[PBEsol on HSE06 geometries] 3C-SiC (F-43m), Zn on Si's site, 3C polytype, charge +1, spin 3/2, about Td symmetry, nucleus: C with 4 Si at 1.88 to 1.89 Å, 6.02 Å from the atom with the most spin, mean of 12 alike: A_iso(¹³C) = 0.29 MHz, dipolar ¹³C hyperfine coupling constant T (A∥ = a_iso + 2T) = 0.53 MHz, spin density integrated over the atom's Voronoi cell = 0.015 electrons
[PBEsol on HSE06 geometries] cubic diamond (C), Ag(C), charge -1, spin 1, about C3v symmetry, nucleus: C with 4 C at 1.52 to 1.55 Å, 3.93 Å from the atom with the most spin, mean of 6 alike: A_iso(¹³C) = 17.1 MHz, dipolar ¹³C hyperfine coupling constant T (A∥ = a_iso + 2T) = 1.85 MHz, spin density integrated over the atom's Voronoi cell = 0.031 electrons